First-principles data

gaseous SiF3(SMe), name: trifluoro(methanethiolato)silane by binary-encounter-Bethe (BEB) theory on G0W0 levels//ωB97X-D3(BJ) (remark: not checked against measurements) -> total ionisation cross section σ_ion for 100 eV electrons 11.7 Å², total ionisation cross section σ_ion for 200 eV electrons 9.90 Å², total ionisation cross section σ_ion for 500 eV electrons 6.13 Å², total ionisation cross section σ_ion for 1000 eV electrons 3.80 Å²
gaseous GeF(OH), name: fluoro(hydroxo)germanium by binary-encounter-Bethe (BEB) theory on G0W0 levels//ωB97X-D3(BJ) (remark: not checked against measurements) -> total ionisation cross section σ_ion for 100 eV electrons 6.22 Å², total ionisation cross section σ_ion for 200 eV electrons 5.25 Å², total ionisation cross section σ_ion for 500 eV electrons 3.25 Å², total ionisation cross section σ_ion for 1000 eV electrons 2.01 Å²
gaseous SiOCl(OH), name: chloro(hydroxo)oxosilicon by binary-encounter-Bethe (BEB) theory on G0W0 levels//ωB97X-D3(BJ) (remark: not checked against measurements) -> total ionisation cross section σ_ion for 100 eV electrons 9.10 Å², total ionisation cross section σ_ion for 200 eV electrons 7.46 Å², total ionisation cross section σ_ion for 500 eV electrons 4.49 Å², total ionisation cross section σ_ion for 1000 eV electrons 2.74 Å²
gaseous BCl3(NHMe2), name: trichloro(dimethylamine)boron by binary-encounter-Bethe (BEB) theory on G0W0 levels//ωB97X-D3(BJ) (remark: not checked against measurements) -> total ionisation cross section σ_ion for 100 eV electrons 20.0 Å², total ionisation cross section σ_ion for 200 eV electrons 15.6 Å², total ionisation cross section σ_ion for 500 eV electrons 8.96 Å², total ionisation cross section σ_ion for 1000 eV electrons 5.39 Å²
gaseous IO2, name: iodine dioxide by binary-encounter-Bethe (BEB) theory on G0W0 levels//ωB97X-D3(BJ) (remark: not checked against measurements) -> total ionisation cross section σ_ion for 100 eV electrons 7.62 Å², total ionisation cross section σ_ion for 200 eV electrons 6.26 Å², total ionisation cross section σ_ion for 500 eV electrons 3.78 Å², total ionisation cross section σ_ion for 1000 eV electrons 2.31 Å²
gaseous HfH2F2, name: difluorodihydridohafnium by binary-encounter-Bethe (BEB) theory on G0W0 levels//ωB97X-D3(BJ) (remark: not checked against measurements) -> total ionisation cross section σ_ion for 100 eV electrons 7.20 Å², total ionisation cross section σ_ion for 200 eV electrons 6.15 Å², total ionisation cross section σ_ion for 500 eV electrons 3.86 Å², total ionisation cross section σ_ion for 1000 eV electrons 2.41 Å²
gaseous CrO2(OEt)2, name: diethoxodioxochromium by binary-encounter-Bethe (BEB) theory on G0W0 levels//ωB97X-D3(BJ) (remark: not checked against measurements) -> total ionisation cross section σ_ion for 100 eV electrons 21.0 Å², total ionisation cross section σ_ion for 200 eV electrons 17.6 Å², total ionisation cross section σ_ion for 500 eV electrons 10.9 Å², total ionisation cross section σ_ion for 1000 eV electrons 6.72 Å²
gaseous TaH2F3, name: trifluorodihydridotantalum by binary-encounter-Bethe (BEB) theory on G0W0 levels//ωB97X-D3(BJ) (remark: not checked against measurements) -> total ionisation cross section σ_ion for 100 eV electrons 8.36 Å², total ionisation cross section σ_ion for 200 eV electrons 7.39 Å², total ionisation cross section σ_ion for 500 eV electrons 4.76 Å², total ionisation cross section σ_ion for 1000 eV electrons 3.00 Å²
gaseous AsF4, name: arsenic tetrafluoride by binary-encounter-Bethe (BEB) theory on G0W0 levels//ωB97X-D3(BJ) (remark: not checked against measurements) -> total ionisation cross section σ_ion for 100 eV electrons 7.49 Å², total ionisation cross section σ_ion for 200 eV electrons 6.88 Å², total ionisation cross section σ_ion for 500 eV electrons 4.55 Å², total ionisation cross section σ_ion for 1000 eV electrons 2.89 Å²
gaseous ZnCl2(NHMe2), name: dichloro(dimethylamine)zinc by binary-encounter-Bethe (BEB) theory on G0W0 levels//ωB97X-D3(BJ) (remark: not checked against measurements) -> total ionisation cross section σ_ion for 100 eV electrons 17.3 Å², total ionisation cross section σ_ion for 200 eV electrons 14.2 Å², total ionisation cross section σ_ion for 500 eV electrons 8.73 Å², total ionisation cross section σ_ion for 1000 eV electrons 5.44 Å²
gaseous BCl3(NMe3), name: trichloro(trimethylamine)boron by binary-encounter-Bethe (BEB) theory on G0W0 levels//ωB97X-D3(BJ) (remark: not checked against measurements) -> total ionisation cross section σ_ion for 100 eV electrons 22.6 Å², total ionisation cross section σ_ion for 200 eV electrons 17.6 Å², total ionisation cross section σ_ion for 500 eV electrons 10.2 Å², total ionisation cross section σ_ion for 1000 eV electrons 6.12 Å²
gaseous AlH2Me, name: dihydrido(methyl)aluminium by binary-encounter-Bethe (BEB) theory on G0W0 levels//ωB97X-D3(BJ) (remark: not checked against measurements) -> total ionisation cross section σ_ion for 100 eV electrons 6.90 Å², total ionisation cross section σ_ion for 200 eV electrons 5.14 Å², total ionisation cross section σ_ion for 500 eV electrons 2.87 Å², total ionisation cross section σ_ion for 1000 eV electrons 1.70 Å²
gaseous TMDSO, name: 1,1,3,3-tetramethyldisiloxane by binary-encounter-Bethe (BEB) theory on G0W0 levels//ωB97X-D3(BJ) (remark: not checked against measurements) -> total ionisation cross section σ_ion for 100 eV electrons 20.6 Å², total ionisation cross section σ_ion for 200 eV electrons 16.1 Å², total ionisation cross section σ_ion for 500 eV electrons 9.31 Å², total ionisation cross section σ_ion for 1000 eV electrons 5.61 Å²
gaseous SiCl3(OAc), name: (acetato)trichlorosilane by binary-encounter-Bethe (BEB) theory on G0W0 levels//ωB97X-D3(BJ) (remark: not checked against measurements) -> total ionisation cross section σ_ion for 100 eV electrons 19.2 Å², total ionisation cross section σ_ion for 200 eV electrons 15.4 Å², total ionisation cross section σ_ion for 500 eV electrons 9.07 Å², total ionisation cross section σ_ion for 1000 eV electrons 5.50 Å²
gaseous GaBr3(NHMe2), name: tribromo(dimethylamine)gallium by binary-encounter-Bethe (BEB) theory on G0W0 levels//ωB97X-D3(BJ) (remark: not checked against measurements) -> total ionisation cross section σ_ion for 100 eV electrons 22.8 Å², total ionisation cross section σ_ion for 200 eV electrons 17.7 Å², total ionisation cross section σ_ion for 500 eV electrons 10.4 Å², total ionisation cross section σ_ion for 1000 eV electrons 6.33 Å²
gaseous RuO2H, name: hydridodioxoruthenium by binary-encounter-Bethe (BEB) theory on G0W0 levels//ωB97X-D3(BJ) (remark: not checked against measurements) -> total ionisation cross section σ_ion for 100 eV electrons 8.35 Å², total ionisation cross section σ_ion for 200 eV electrons 7.13 Å², total ionisation cross section σ_ion for 500 eV electrons 4.46 Å², total ionisation cross section σ_ion for 1000 eV electrons 2.77 Å²
gaseous W(iPr)F5, name: pentafluoro(isopropyl)tungsten by binary-encounter-Bethe (BEB) theory on G0W0 levels//ωB97X-D3(BJ) (remark: not checked against measurements) -> total ionisation cross section σ_ion for 100 eV electrons 18.1 Å², total ionisation cross section σ_ion for 200 eV electrons 15.8 Å², total ionisation cross section σ_ion for 500 eV electrons 10.0 Å², total ionisation cross section σ_ion for 1000 eV electrons 6.27 Å²
gaseous InCl3(thf), name: trichloro(tetrahydrofuran)indium by binary-encounter-Bethe (BEB) theory on G0W0 levels//ωB97X-D3(BJ) (remark: not checked against measurements) -> total ionisation cross section σ_ion for 100 eV electrons 25.3 Å², total ionisation cross section σ_ion for 200 eV electrons 20.3 Å², total ionisation cross section σ_ion for 500 eV electrons 12.1 Å², total ionisation cross section σ_ion for 1000 eV electrons 7.36 Å²
gaseous IF, name: iodine monofluoride by binary-encounter-Bethe (BEB) theory on G0W0 levels//ωB97X-D3(BJ) (remark: not checked against measurements) -> total ionisation cross section σ_ion for 100 eV electrons 5.76 Å², total ionisation cross section σ_ion for 200 eV electrons 4.59 Å², total ionisation cross section σ_ion for 500 eV electrons 2.73 Å², total ionisation cross section σ_ion for 1000 eV electrons 1.66 Å²
gaseous InCl2(NH2), name: amidodichloroindium by binary-encounter-Bethe (BEB) theory on G0W0 levels//ωB97X-D3(BJ) (remark: not checked against measurements) -> total ionisation cross section σ_ion for 100 eV electrons 13.1 Å², total ionisation cross section σ_ion for 200 eV electrons 10.5 Å², total ionisation cross section σ_ion for 500 eV electrons 6.32 Å², total ionisation cross section σ_ion for 1000 eV electrons 3.87 Å²
gaseous SiCl3(NH2), name: aminotrichlorosilane by binary-encounter-Bethe (BEB) theory on G0W0 levels//ωB97X-D3(BJ) (remark: not checked against measurements) -> total ionisation cross section σ_ion for 100 eV electrons 14.7 Å², total ionisation cross section σ_ion for 200 eV electrons 11.4 Å², total ionisation cross section σ_ion for 500 eV electrons 6.54 Å², total ionisation cross section σ_ion for 1000 eV electrons 3.92 Å²
gaseous TaCl5(NH3), name: amminepentachlorotantalum by binary-encounter-Bethe (BEB) theory on G0W0 levels//ωB97X-D3(BJ) (remark: not checked against measurements) -> total ionisation cross section σ_ion for 100 eV electrons 23.9 Å², total ionisation cross section σ_ion for 200 eV electrons 18.5 Å², total ionisation cross section σ_ion for 500 eV electrons 10.6 Å², total ionisation cross section σ_ion for 1000 eV electrons 6.39 Å²
gaseous Ta(vinyl)Cl4, name: tetrachloro(vinyl)tantalum by binary-encounter-Bethe (BEB) theory on G0W0 levels//ωB97X-D3(BJ) (remark: not checked against measurements) -> total ionisation cross section σ_ion for 100 eV electrons 22.3 Å², total ionisation cross section σ_ion for 200 eV electrons 17.3 Å², total ionisation cross section σ_ion for 500 eV electrons 9.93 Å², total ionisation cross section σ_ion for 1000 eV electrons 5.97 Å²
gaseous WOCl4(thf), name: tetrachlorooxo(tetrahydrofuran)tungsten by binary-encounter-Bethe (BEB) theory on Hartree-Fock orbitals with an ωB97M-V threshold (remark: not checked against measurements; its ionization threshold is unsure) -> total ionisation cross section σ_ion for 100 eV electrons 26.7 Å², total ionisation cross section σ_ion for 200 eV electrons 21.5 Å², total ionisation cross section σ_ion for 500 eV electrons 12.8 Å², total ionisation cross section σ_ion for 1000 eV electrons 7.78 Å²
gaseous TaClBr4, name: tetrabromochlorotantalum by binary-encounter-Bethe (BEB) theory on G0W0 levels//ωB97X-D3(BJ) (remark: not checked against measurements) -> total ionisation cross section σ_ion for 100 eV electrons 23.2 Å², total ionisation cross section σ_ion for 200 eV electrons 17.5 Å², total ionisation cross section σ_ion for 500 eV electrons 9.83 Å², total ionisation cross section σ_ion for 1000 eV electrons 5.85 Å²
gaseous GaCl3(OMe2), name: trichloro(dimethyl ether)gallium by binary-encounter-Bethe (BEB) theory on G0W0 levels//ωB97X-D3(BJ) (remark: not checked against measurements) -> total ionisation cross section σ_ion for 100 eV electrons 19.6 Å², total ionisation cross section σ_ion for 200 eV electrons 15.8 Å², total ionisation cross section σ_ion for 500 eV electrons 9.49 Å², total ionisation cross section σ_ion for 1000 eV electrons 5.86 Å²
gaseous AlH3(thf), name: trihydrido(tetrahydrofuran)aluminium by binary-encounter-Bethe (BEB) theory on G0W0 levels//ωB97X-D3(BJ) (remark: not checked against measurements) -> total ionisation cross section σ_ion for 100 eV electrons 15.8 Å², total ionisation cross section σ_ion for 200 eV electrons 12.4 Å², total ionisation cross section σ_ion for 500 eV electrons 7.20 Å², total ionisation cross section σ_ion for 1000 eV electrons 4.35 Å²
gaseous CoH2Cl, name: chlorodihydridocobalt by binary-encounter-Bethe (BEB) theory on G0W0 levels//ωB97X-D3(BJ) (remark: not checked against measurements; a ground state's spin is unsure; a species has a lower, rearranged form) -> total ionisation cross section σ_ion for 100 eV electrons 7.81 Å², total ionisation cross section σ_ion for 200 eV electrons 6.88 Å², total ionisation cross section σ_ion for 500 eV electrons 4.48 Å², total ionisation cross section σ_ion for 1000 eV electrons 2.85 Å²
gaseous BH3(PH3), name: trihydrido(phosphine)boron by binary-encounter-Bethe (BEB) theory on G0W0 levels//ωB97X-D3(BJ) (remark: not checked against measurements) -> total ionisation cross section σ_ion for 100 eV electrons 7.78 Å², total ionisation cross section σ_ion for 200 eV electrons 5.80 Å², total ionisation cross section σ_ion for 500 eV electrons 3.24 Å², total ionisation cross section σ_ion for 1000 eV electrons 1.92 Å²